Simulation summary

Crystal, Theory, Remark, Result
a-In0.53Ga0.21Zn0.16Sn0.1O1.47, r2SCAN+rVV10, a learned potential made the glass, harmonic specific heat at 100 K 0.178 J/g·K; harmonic specific heat at 150 K 0.259 J/g·K; harmonic specific heat at 200 K 0.320 J/g·K; harmonic specific heat at 250 K 0.365 J/g·K; harmonic specific heat at 300 K 0.397 J/g·K; harmonic specific heat at 400 K 0.437 J/g·K
a-Al0.61Hf0.18Si0.14Zr0.07O1.695, r2SCAN+rVV10, a learned potential made the glass, harmonic specific heat at 500 K 0.656 J/g·K; harmonic specific heat at 600 K 0.688 J/g·K
a-Hf0.54Si0.24Al0.11Ti0.11O1.945, r2SCAN+rVV10, a learned potential made the glass, harmonic specific heat at 100 K 0.143 J/g·K; harmonic specific heat at 150 K 0.217 J/g·K; harmonic specific heat at 200 K 0.278 J/g·K; harmonic specific heat at 250 K 0.325 J/g·K; harmonic specific heat at 300 K 0.362 J/g·K; harmonic specific heat at 400 K 0.412 J/g·K
a-Si0.56La0.3Ti0.14O1.85, r2SCAN+rVV10, a learned potential made the glass, harmonic specific heat at 500 K 0.633 J/g·K; harmonic specific heat at 600 K 0.665 J/g·K
Fe0.75Hf0.1B0.15 metallic glass, r²SCAN, a learned potential made the glass, harmonic specific heat at 500 K 0.383 J/g·K; harmonic specific heat at 600 K 0.388 J/g·K
Co0.49Fe0.23Ta0.15Nb0.13 metallic glass, r²SCAN, a learned potential made the glass; some cells are partly ordered, harmonic specific heat at 100 K 0.185 J/g·K; harmonic specific heat at 150 K 0.239 J/g·K; harmonic specific heat at 200 K 0.265 J/g·K; harmonic specific heat at 250 K 0.279 J/g·K; harmonic specific heat at 300 K 0.287 J/g·K; harmonic specific heat at 400 K 0.296 J/g·K
amorphous C74H26 at 2.630 g/cm³, r2SCAN+rVV10, a learned potential made the glass; the glass is under strong stress, harmonic specific heat at 100 K 0.0849 J/g·K; harmonic specific heat at 150 K 0.214 J/g·K; harmonic specific heat at 200 K 0.376 J/g·K; harmonic specific heat at 250 K 0.557 J/g·K; harmonic specific heat at 300 K 0.744 J/g·K; harmonic specific heat at 400 K 1.10 J/g·K
Fe0.84B0.16 metallic glass, r²SCAN, a learned potential made the glass, harmonic specific heat at 500 K 0.486 J/g·K; harmonic specific heat at 600 K 0.494 J/g·K
amorphous Si75Mg25 oxide, r2SCAN+rVV10, a learned potential made the glass, harmonic specific heat at 100 K 0.272 J/g·K; harmonic specific heat at 150 K 0.433 J/g·K; harmonic specific heat at 200 K 0.567 J/g·K; harmonic specific heat at 250 K 0.677 J/g·K; harmonic specific heat at 300 K 0.768 J/g·K; harmonic specific heat at 400 K 0.903 J/g·K
amorphous aluminum hafnium oxide (Hf/(Al+Hf) = 0.47), r2SCAN+rVV10, a learned potential made the glass, harmonic specific heat at 100 K 0.136 J/g·K; harmonic specific heat at 150 K 0.216 J/g·K; harmonic specific heat at 200 K 0.284 J/g·K; harmonic specific heat at 250 K 0.338 J/g·K; harmonic specific heat at 300 K 0.379 J/g·K; harmonic specific heat at 400 K 0.435 J/g·K
a-Ta0.56Ga0.3Hf0.14O2.13, r2SCAN+rVV10, a learned potential made the glass, harmonic specific heat at 500 K 0.378 J/g·K; harmonic specific heat at 600 K 0.392 J/g·K
a-As0.06Te0.07Se0.87, r2SCAN+rVV10, a learned potential made the glass, harmonic specific heat at 500 K 0.299 J/g·K; harmonic specific heat at 600 K 0.300 J/g·K
"a-Si–N (65 at.% Si and 35 at.% N, 2.564 g/cm3)", r2SCAN+rVV10, a learned potential made the glass, harmonic specific heat at 500 K 0.903 J/g·K; harmonic specific heat at 600 K 0.949 J/g·K
a-Al0.45Si0.3Y0.25O1.65, r2SCAN+rVV10, a learned potential made the glass, harmonic specific heat at 100 K 0.224 J/g·K; harmonic specific heat at 150 K 0.358 J/g·K; harmonic specific heat at 200 K 0.469 J/g·K; harmonic specific heat at 250 K 0.559 J/g·K; harmonic specific heat at 300 K 0.630 J/g·K; harmonic specific heat at 400 K 0.731 J/g·K
"amorphous silicon aluminum oxynitride (Al/(Si+Al) = 0.13, N/(N+O) = 0.76)", r2SCAN+rVV10, a learned potential made the glass, harmonic specific heat at 100 K 0.175 J/g·K; harmonic specific heat at 150 K 0.328 J/g·K; harmonic specific heat at 200 K 0.470 J/g·K; harmonic specific heat at 250 K 0.594 J/g·K; harmonic specific heat at 300 K 0.700 J/g·K; harmonic specific heat at 400 K 0.858 J/g·K
Ga–Co metallic glass (75 at.% Ga and 25 at.% Co), r²SCAN, a learned potential made the glass, harmonic specific heat at 500 K 0.365 J/g·K; harmonic specific heat at 600 K 0.367 J/g·K